ScBiS2 in P1, neutral S-site vacancy (V_S) (site 4 of 4), 32-site supercell
functional: HSE06
computed gap between filled and empty levels: 0.000 eV

BaCoS2O8 in C2/m, neutral interstitial He (He_i), relative to the pure elements, supercell of 36 atoms
functional: PBEsol
defect formation energy: 0.18 eV

Ir4Rh in I4/m, (110) facet, 12.8 Å thick film
functional: PBEsol
density of states within about 0.2 eV of the Fermi level: 1.188 states/eV per atom

Zr3TiAs4 in P3m1, (11-20) facet, 3.7 Å thick film
functional: HSE06
computed band gap: 0.00 eV

Sc4PdNi2Zn in R-3m
functional: PBEsol
volume: 16.5 Å³/atom

Zr2FeNi9 in P4/mmm, neutral Fe vacancy, 48-atom cell, from the pure elements
functional: r2SCAN+rVV10
remark: doubtful: it includes the strain energy of another functional's geometry
defect formation energy: 2.09 eV

MnAu5Al in P4/mmm, neutral Mn-on-Al antisite, 28-atom cell
functional: r2SCAN+rVV10
density of states within about 0.4 eV of the Fermi level: 0.314 states/eV per atom
spin polarisation near the Fermi level: 0.99 %
net spin moment of the cell: 4.065 μB
largest spin moment on one atom: 4.491 μB

L21 MnFe2Si, Be substituting for Mn (Be_Mn), site fraction 1/8
functional: PBEsol+DMFT
largest lasting moment of a d shell in the paramagnet: 2.666 μB
largest instantaneous moment of a d shell: 3.013 μB

Sc2Ta3C4 in C2/m, (001) surface, 20.6 Å film
functional: HSE12
work function: 2.56 eV

GaAlPSb in Cm
functional: PBEsol
remark: doubtful: the gap is so narrow that the bands may be inverted
hole mass (harmonic mean over directions): 0.209 m_e

RuNi5Al6 in Cmmm, (010) facet, 12.3 Å thick film
functional: LDA
work function: 4.81 eV

Cd2ZnTe3 in Cc, S substituting for Te (site 2 of 3), 1 in 18
functional: DD-PBE0
computed widest gap near the Fermi level: 1.576 eV
computed gap between filled and empty levels: 1.576 eV